In/Pt(111) (single adatom, B step, triangular microfacet) by transition-state theory on r2SCAN+rVV10 with PBEsol's prefactor (remark: this method missed its lab check on barriers; the slab's magnetism may be an artefact) → adatom jump rate per path on the terrace at 25 °C 1.4e+10 s⁻¹, adatom jump rate per path on the terrace at 100 °C 3.5e+10 s⁻¹
a single Hf adatom at a B step (with a triangular microfacet) of Rh(111) by transition-state theory on RPBE with PBEsol's prefactor (remark: the same calculation in r2SCAN+rVV10 missed its lab check on barriers) → adatom jump rate per path on the terrace at 25 °C 1.9e+07 s⁻¹, adatom jump rate per path on the terrace at 100 °C 1.9e+08 s⁻¹, adatom jump rate per path on the terrace at 250 °C 2.6e+09 s⁻¹, adatom jump rate per path on the terrace at 400 °C 1.1e+10 s⁻¹
a single Ti adatom at a B step (with a triangular microfacet) of Ir(111) by transition-state theory on r2SCAN+rVV10 (remark: this method missed its lab check on barriers; the program warned about an electronic state) → adatom jump rate per path on the terrace at 25 °C 680000 s⁻¹, adatom jump rate per path on the terrace at 100 °C 1.5e+07 s⁻¹, adatom jump rate per path on the terrace at 250 °C 5.2e+08 s⁻¹, adatom jump rate per path on the terrace at 400 °C 3.7e+09 s⁻¹
Ir/Os(0001) (single adatom, B step, triangular microfacet) by transition-state theory on r2SCAN+rVV10 (remark: this method missed its lab check on barriers) → adatom jump rate per path on the terrace at 25 °C 3.1 s⁻¹, adatom jump rate per path on the terrace at 100 °C 780 s⁻¹, adatom jump rate per path on the terrace at 250 °C 430000 s⁻¹, adatom jump rate per path on the terrace at 400 °C 1.4e+07 s⁻¹